DFT results

Compound; System; Theory; Remark; ε(+5/+4) relative to the valence band maximum of bixbyite In2O3 [eV]; ε(+3/+2) relative to the valence band maximum of bixbyite In2O3 [eV]
near-interface C_O after H addition in a stack of amorphous Al2O3 on (001)-oriented bixbyite In2O3; located in bixbyite-type In2O3 at a distance of 2.5 Å from interface 1; HISS; "one site in one model; one charge is only metastable; the passivant doesn't stay bonded at the defect; includes a wider rearrangement of the stack; its depth differs with its charge; the same calculation in HSE06 missed its lab check"; 3.70; 4.50